Calculated properties

formula; symmetry; case; method; remark; energy of formation [eV]
Al6Ga2Ag3; R-3m; neutral aluminum vacancy (next to 9 Al and 3 Ga), relative to the pure elements, supercell of 44 atoms; MACE-MPA-0 (machine-learned potential); -; 0.44
MoWZrS6; -; neutral sulfur vacancy (next to 1 Mo and 2 Zr) in a sheet, relative to the pure elements, supercell of 27 atoms; r2SCAN+SOC; -; 2.56
VWNb2S8; Pmm2; neutral niobium vacancy (site 2 of 2), relative to the pure elements, supercell of 24 atoms; r2SCAN+D3(BJ); doubtful: the cells may be in different spin or electronic states, so their differences needn't come from the stated change; 5.17
MgZn3S2Te2; P3m1; neutral Mg vacancy (next to 1 S and 3 Te), 48-atom cell, from the pure elements; PET-OMat-S (machine-learned potential); -; 2.46
VNb3TaN5; P3m1; neutral niobium vacancy (site 3 of 3), relative to the pure elements, supercell of 40 atoms; DFT-PBEsol; -; 4.02
Pd5PtSr4P6; Immm; neutral strontium self-interstitial, relative to the pure elements, supercell of 32 atoms; optB88-vdW; doubtful: it includes the strain energy of another functional's geometry; 3.40
AlCuPtZr; F-43m; neutral copper vacancy, relative to the pure elements, supercell of 32 atoms; PET-OMat-S (machine-learned potential); -; -0.01
SnRh5; Cmmm; neutral rhodium vacancy (site 1 of 3), 36-atom supercell, Rh-rich conditions; BEEF-vdW; doubtful: it includes the strain energy of another functional's geometry; 0.85
In5GaAs5Sb; Cm; neutral Li interstitial, 36-atom cell, from the pure elements; BEEF-vdW; doubtful: it includes the strain energy of another functional's geometry; -0.10
Rb3AlF6; I4/m; neutral Cu interstitial, 30-atom cell, from the pure elements; SevenNet-0 (machine-learned potential); -; 3.01
Al2NiPtTi2; P-6m2; neutral titanium antisite on the platinum site, relative to the pure elements, supercell of 36 atoms; r2SCAN+SOC; doubtful; 2.22
SnGeSi4; P3m1; neutral germanium vacancy (next to 1 Ge and 3 Si), relative to the pure elements, supercell of 36 atoms; DFT (LDA); doubtful: it includes the strain energy of another functional's geometry; 0.78